DFT results

We ran HSE06 on Ga3AlSb4 in Amm2, orthorhombic (-1.2% uniaxial deformation along [001]) and found that its theoretical electronic band gap is 0.85 eV.
When Cs2PdH4 in P42/mnm, tetragonal is calculated with HSE06, the theoretical electronic band gap is 4.20 eV.
We ran PBEsol on Zn5SeS3Te in Cm and found that its theoretical electronic band gap is 0.98 eV.
When HfRuVN3 in Imm2, orthorhombic (constrained to the HfTiVN3 lattice) is calculated with r²SCAN, the theoretical electronic band gap is 0.00 eV.